First-principles data

With HSE06, we obtain for orthorhombic Al3As5B2 (Imm2) a theoretical smallest direct gap of 1.300 eV.
Calculations on rhombohedral AlNaTe2 (R-3m) with PBEsol on HSE06 bands + SOC yield a directionally averaged electron mobility at room temperature of 143.2 cm²/(V s), an ab-plane electron mobility μ_e at room temperature of 169.2 cm²/(V s), a mobility of electrons parallel to the c axis at room temperature of 91.09 cm²/(V s), an isotropically averaged hole mobility (T = 300 K) of 23.87 cm²/(V s), a hole mobility in the ab plane at room temperature of 33.65 cm²/(V s) and a mobility of holes in the c direction at room temperature of 4.320 cm²/(V s).